{"formula": "WMoSe₂Te₂", "sg": "P3m1", "case": "biaxially strained by +1.5% in the (0001) plane", "xc": "PET-MAD-S 1.6+D3(BJ) (machine-learned potential)", "V/N [Å³/atom]": 23.3}
{"formula": "realgar (AsS)", "sg": "P21/c", "case": "+1.8% shear strain between [010] and [001]", "xc": "r2SCAN+D3(BJ)", "direction-averaged hole mass m_h (harmonic mean) [m_e]": 1.177, "elastic strain energy [meV per atom]": 0.339, "shear stress [GPa]": 0.233}